First-principles data

Formula & Symmetry & System & Functional & Remark & Result \\
\hline
Ti_i in amorphous HfAl2O5 & - & defect charge +2, EF at mid-gap, mean over cells (lowest-energy site in each) & HSE06 on r²SCAN geometries & not checked against measurements; a learned potential made the glass; the glass settled further in some cells & solution energy referenced to the isolated Ti atom -6.19 eV \\
Zn_i in amorphous Zr41Si11N48 & - & initially placed in the largest voids and relaxed, averaged over sites & r²SCAN & not checked against measurements; a learned potential made the glass; the glass settled further at some sites & formation energy in the Zn-rich limit (bulk Zn reference) 0.61 eV \\
molybdenum phosphide (MoP) & P-6m2, no. 187 & Ni interstitial defect & PBEsol on r²SCAN geometries & not checked against measurements & Ni defect formation energy (reference: elemental bulk Ni) 2.05 eV \\
vanadium aluminum carbide (V2AlC) & P63/mmc, no. 194 & Au interstitial defect & optB86b-vdW on r²SCAN geometries & not checked against measurements & Au defect formation energy (reference: elemental bulk Au) 2.89 eV \\
trinickel silicide (Ni3Si) & Pm-3m, no. 221 & Rh interstitial defect & r²SCAN & not checked against measurements; it pushes an atom of Ni off its site & Rh defect formation energy (reference: elemental bulk Rh) 3.75 eV \\
Ti2AlN & P63/mmc & Ga on Al's site & RPBE on r²SCAN geometries & not checked against measurements & solution energy of Ga relative to bulk Ga and bulk Al -0.09 eV \\
molybdenum mononitride (MoN) & Pnma, no. 62 & C at a vacancy trap on the Mo sublattice, 1 N adjacent to C, host N shifted off the ideal sites, including the cost of creating the vacancy, reference states: diamond for C, pure Mo for the removed atom & r²SCAN+rVV10 on rescaled r²SCAN geometries & not checked against measurements; the defect's cell may have distorted, which slightly raises its energy & dissolution energy neglecting zero-point vibrations 3.70 eV \\
Ti_i in amorphous LaAlO3 & - & q = 0, average of the lowest-energy sites of the cells & r²SCAN & not checked against measurements; a learned potential made the glass; charge or spin leaves the guest in some cells & formation energy in the Ti-rich limit (bulk Ti reference) 1.85 eV; solution energy referenced to the isolated Ti atom -2.79 eV \\
tantalum nitride (TaN) & P-62m, no. 189 & B interstitial defect, preferred site, B from B2H6 with H2 evolution & PBEsol on rescaled r²SCAN geometries & not checked against measurements & dissolution energy neglecting zero-point vibrations 3.36 eV; solution energy including r2SCAN zero-point energy 3.06 eV \\
In_i in amorphous Ru46W28N26 & - & initially placed in the largest voids and relaxed, averaged over sites & PBEsol on r²SCAN geometries & not checked against measurements; a learned potential made the glass; an estimate, as the glass settled further at some sites & formation energy in the In-rich limit (bulk In reference) 0.69 eV \\
an extra Ti atom in organosilicate glass (SiCOH) with CH2 as a quarter of its bridges & - & charge +1, Fermi level at mid-gap, mean over cells' lowest sites & PBEsol on r²SCAN geometries & not checked against measurements; the glass is a bond-switching model & formation energy in the Ti-rich limit (bulk Ti reference) 2.05 eV; solution energy referenced to the isolated Ti atom -3.78 eV \\
Ta_i in amorphous TiB2 & - & initially placed in the largest voids and relaxed, averaged over sites & RPBE on r²SCAN geometries & not checked against measurements; a learned potential made the glass; the glass settled further at some sites & formation energy in the Ta-rich limit (bulk Ta reference) -1.09 eV \\
Ta3N5 (amorphous) & - & one H2 molecule, lowest-energy site in one cell, centered 2.44 Å from the nearest atom of the pristine glass, shortest contact H–N 2.24 Å & rev-vdW-DF2 on r²SCAN+rVV10 geometries & not checked against measurements; a learned potential made the glass; for the intact gas, which may also react with the glass & incorporation energy relative to the isolated gas species (negative if bound) -0.08 eV \\
tungsten carbide (WC) & P-6m2, no. 187 & substitutional Ge impurity at the C site & r²SCAN & not checked against measurements & heat of solution of germanium (references: bulk Ge, diamond-phase carbon) 4.84 eV \\
tungsten mononitride (WN) & Pm-3m, no. 221 & substitutional Ge impurity at the W site, element-rich limits at μi = μi(pure element) or where a vacancy formation energy reaches zero, other compounds neglected & r²SCAN & not checked against measurements & solution energy of Ge under W-rich conditions, relative to bulk Ge 4.13 eV; solution energy of Ge under N-rich conditions, relative to bulk Ge 3.17 eV \\
Ta5N6 & P63/mcm & Li on Ta's site, the lowest of the inequivalent sites & PBEsol on r²SCAN geometries & not checked against measurements & solution energy of Li relative to bulk Li and bulk Ta -0.98 eV \\